rev-vdW-DF2 gives the band of the Si-O stretch of OH bonded to Hf and Si (mixed with the Hf-O stretch of O bonded to Hf and La; one mode per cell) at the reacting site after the step La-O-H* + HfCl4 → La-O-HfCl3* + HCl (earlier: LaCp3 binds at O-H and loses Cp as CpH, then H2O replaces the grafted group's Cp with OH, releasing CpH (twice)) on hydroxylated (101) face of α-cristobalite SiO2 with 4.9 OH nm⁻² present as single silanols (1.6 nm² cell) (remark: not checked against measurements; the product may have lower forms) a per-cell infrared absorption intensity for light polarized normal to the surface of 39 km/mol.